First-principles data

Q: What does DFT (r2SCAN) give for vanadium(III) oxide (space group Ia-3, No. 206) (element: Li)?
A: The mean binding energy of Li in the voids is 0.26 eV, the mean voltage on filling with Li is 0.26 V, the swelling on filling with Li is 26.8 %, the Li atoms taken up per formula unit is 1.5 and the energy above rivals once filled with Li is 302 meV per atom.

Task: estimate the DFT (r2SCAN) result for NaNbO3 (space group R3c) (element: Li).
Answer: mean binding energy of Li in the voids 0.27 eV, mean voltage on filling with Li 0.27 V, swelling on filling with Li 80.2 %, Li atoms taken up per formula unit 3 and energy above rivals once filled with Li 233 meV per atom

Q: What does DFT (r2SCAN) give for V<sub>7</sub>O<sub>8</sub> (space group I-42m, No. 121) (element: Li)?
A: The mean binding energy of Li in the voids is 1.58 eV, the mean voltage on filling with Li is 1.58 V, the swelling on filling with Li is 1.7 %, the energy above rivals once filled with Li is 24 meV per atom and the largest strain on filling it with Li is 0.90 %.

Task: estimate the DFT (r2SCAN) result for V<sub>5</sub>O<sub>6</sub> (space group C2/m, No. 12) (element: Li).
Answer: mean binding energy of Li in the voids 1.23 eV, mean voltage on filling with Li 1.23 V, swelling on filling with Li 3.1 %, energy above rivals once filled with Li 16 meV per atom and largest strain on filling it with Li 2.1 %